Simulation summary

r2SCAN run on Rb2NaBiBr6 in Fm-3m, no. 225 finished: r2SCAN electronic dielectric constant = 3.24
r2SCAN run on BaP2O6 in P1, no. 1 finished: r2SCAN electronic dielectric constant = 2.52